PBEsol on HSE06 geometries gives Te$_{O}$ in cubic In$_{2}$O$_{3}$ (charge +1, spin 1/2, about C1 symmetry, nucleus: In with 6 O at 2.12 to 2.25 Å, 4.24 Å from the atom with the most spin) (remark: this charge is never the stable one) a quadrupolar coupling constant C$_{Q}$ of ¹¹⁵In of 147 MHz and a local spin population from Voronoi analysis of 0.010 electrons.